kesterite CZTS, Mn_Cu (site 2 of 2), -0.8% equibiaxial strain parallel to (001), Mn doping level 12.5% by DFT (PBE) (remark: doubtful: the moment doesn't fit the electron count, so bands are partly filled on this k-mesh) => calculated highest occupied to lowest unoccupied eigenvalue gap 0.000 eV
(0001) α-zirconium surface [#194], 10.2 Å thick layer by RPBE => electronic DOS in a window of about ±0.2 eV centered on the Fermi energy 1.597 states/eV per atom
CsYHgSe3 [Cmcm], (110) surface, 8.1 Å film by HSE06@PBE => electron affinity (EA) 2.7 eV
SiGe [Imm2], under -1.2% of biaxial strain in the (110) plane by HSE06@PBE (remark: doubtful: the k-points may have missed a band edge, or a crossing of bands) => calculated largest E_g near the Fermi energy 1.009 eV, calculated highest occupied to lowest unoccupied eigenvalue gap 1.009 eV [expt.: Si0.5Ge0.5 (alloy, amorphous): optical gap 1.45 eV (film, hydrogenated a-Si,Ge:H, about 50 at.% Ge, glow discharge, Tauc plot)]
Pb4I7Br, sheet by PET-OMat-S (machine-learned potential) (remark: doubtful: the cell and its end members may not have kept one structure) => E_mix (reference: PbI2 and PbBr2 sheets of the same type) 0.903 meV per atom
HgZnSnSe2S2 [#5] by PBE+D3 (remark: doubtful: it includes the strain energy of another functional's geometry) => energy relative to the composition-weighted average of HgZnSnS4 and HgZnSnSe4 in their I-4 forms -35.78 meV per atom
Li5TlIn intermetallic [#160], (11-20) surface, 6.8 Å thick layer by WC (remark: doubtful) => electronic DOS in a window of about ±0.2 eV centered on the Fermi energy 0.494 states/eV per atom
GaAl3Sb3As [#6] by WC => effective mass of electrons 0.14 m_0